Within DFT (r2SCAN), Sc-substituted wurtzite AlN (25% cation-site substitution) ((0001) epitaxial film, -3% biaxial strain, alloy modeled by one Al36Sc12N48 SQS) (remark: the same calculation in r2SCAN+rVV10 missed its lab check) is found to have a thickness-extensional coupling factor squared, k_t² of 5.3 %.
Within RPBE//rev-vdW-DF2, CH2CHCH2 overlayer on Co(0001) (0.85 nm² of surface per periodic cell) (remark: not checked against measurements) is found to have an integral formation energy per adsorbate at 1.2 nm⁻², CH4(g)/H2(g) references of 3.33 eV, an integral formation energy per adsorbate at 2.4 nm⁻², CH4(g)/H2(g) references of 3.49 eV, an integral formation energy per adsorbate at 3.5 nm⁻², CH4(g)/H2(g) references of 3.56 eV, an integral formation energy per adsorbate at 4.7 nm⁻², CH4(g)/H2(g) references of 4.11 eV and an integral formation energy per adsorbate at 5.9 nm⁻², CH4(g)/H2(g) references of 4.32 eV.
Within PBEsol on HSE06 geometries, an O vacancy with added 2 H (charge +4; 5.7 Å into the amorphous In3GaZn2O8 from the interface; nearest its centre are O at 1.4 Å, In at 1.8 Å and In at 2.1 Å) in a stack of amorphous Al2O3 on amorphous In3GaZn2O8 (remark: atoms' shifts narrowly missed their lab check; one small model of the interface; includes a wider rearrangement of the stack; the passivant doesn't stay bonded at the defect; the defect has rebonded away from its first site) is found to have a change in initial-state In 3d binding energy caused by the defect at one atom 3.2 Å from its centre of 1.21 eV, a change in initial-state O 1s binding energy caused by the defect at one atom 3.3 Å from its centre of 1.13 eV, a change in initial-state In 3d binding energy caused by the defect at one atom 3.5 Å from its centre of 1.39 eV, a change in initial-state O 1s binding energy caused by the defect at one atom 3.5 Å from its centre of 1.89 eV, an initial-state O 1s core-electron binding energy shift (ΔCEBE) induced by the defect on one atom lying 3.9 Å from its centre, the lower in value of 2 classes at that radius of 0.86 eV and a defect-induced initial-state O 1s binding-energy shift for one atom 3.9 Å from the defect center (higher-valued of 2 site types at that distance) of 1.29 eV.
The etch step (*Si)SiF3 + *Si-F → *Si + *Si + SiF4(g) (SiF4 leaving, with a neighbour's F; once the site has reacted with 2 F2) on Si(111), with one F on each top Si atom (1.15 nm² cell) was studied in r2SCAN+rVV10 (remark: not checked against measurements; an adsorbed atom starts beneath the surface), where its reaction energy excluding product desorption equals -0.30 eV.
the elementary step SiCl* + H* → HCl* + Si* on Mo3Si(110) with Si termination was studied in rev-vdW-DF2 (remark: not checked against measurements), where its reaction energy for separately adsorbed reactants and products equals 0.73 eV.
Within PBEsol ΔSCF on r2SCAN+rVV10 geometries, a surface N atom (bonded to 2 H and Si, and to Hf of the adsorbate; donating an H bond to N; level with the adsorbate-free surface's top heavy atom) beside intact adsorbed Hf(OMe)4 on β-Si3N4 (0001) with surface densities of 6.0 nm⁻² for NH2 and 6.0 nm⁻² for NH (surface coverage 0.67 nm⁻²) (remark: its lab check passed, but had no case like this) is found to have an E_B(N 1s) (adsorbate-free surface E_vac = 0, calibrated to one experimental line) of 402.43 eV and a N 1s binding energy shift relative to the substrate peak of 1.88 eV.
atomic Cl adsorbed on Al/Co-terminated CoAl(110) was studied in rev-vdW-DF2 (remark: this method missed its lab check), where its surface binding energy of the adsorbate, E_b (negative if bound) equals -3.82 eV and its E_f (vs. HCl(g), H2(g)) equals -1.54 eV.
Within DFT (r2SCAN), migration of the B interstitial in MnP-type nickel monosilicide [Pnma] (path: the lowest for long-range travel along one line) (remark: a rival form or path lies close; not checked against measurements) is found to have a ΔV_m (> 0 if the migration barrier rises under compression) of 4.4 Å³, a dE_m/dε for in-plane biaxial strain, (001) plane (ε > 0 in tension) of -23 meV/% and a strain derivative of the migration barrier for uniaxial stress along [100] (tensile strain positive) of -33 meV/%.